Formula, Symmetry, System, Method, Remark, Result
Se2 W1, -, 2D form, PBE, -, hole effective mass (harmonic mean over directions) 0.443 m₀; average two-dimensional elastic modulus E2D 115.5 N/m
CsCuO, I4/mmm, -, r2SCAN, doubtful, hole effective mass (harmonic mean over directions) 3.726 m₀
Br1 K1 O3, "R3m, #160", +1.5% [0001]/[112̄0] shear strain, LDA, -, hole effective mass (harmonic mean over directions) 0.765 m₀; strain energy 0.290 meV atom⁻¹; τ_shear 0.414 GPa
Bi5 Sb1 Se1 Te8, -, "2D form, isotropic in-plane strain of +2%", revPBE+D3(BJ), -, hole effective mass (harmonic mean over directions) 0.725 m₀